| Formula | Space group | System | Functional | Result |
|---|---|---|---|---|
| KLiO | P4/nmm | - | PET-OMat-S (machine-learned potential) | second-order elastic constant C$_{44}$ 23.78 GPa; Poisson's ratio from the Hill-averaged bulk and shear moduli 0.205; longitudinal wave velocity of the polycrystalline aggregate 5.317 km/s; transverse wave speed c$_{T}$ in a polycrystalline solid 3.239 km/s; Debye temperature derived from elastic moduli 441.7 K |
| ordered AlP$_{0.5}$Sb$_{0.5}$ | P3m1 | -1.5% uniaxial deformation along [11-20] | r²SCAN | lowest optical-branch frequency at the BZ center (negative for an imaginary mode) 74.96 cm^-1; direction-averaged lattice contribution to the thermal conductivity at 300 K 36.40 W m⁻¹ K⁻¹; κ$_{L}$ perpendicular to c at 300 K 42.15 W m⁻¹ K⁻¹; c-axis lattice thermal conductivity at 300 K 24.90 W m⁻¹ K⁻¹; orientation-averaged phonon thermal conductivity at 300 K for isotopically pure material 37.28 W m⁻¹ K⁻¹ |
| PtCo$_{2}$Fe | P4/mmm | - | HSE | heat of formation -0.4 eV atom⁻¹ |
| Pt$_{3}$Nb | P6$_{3}$/mmc | - | WC | DOS within ~0.2 eV of E$_{F}$ 0.647 states/eV per atom |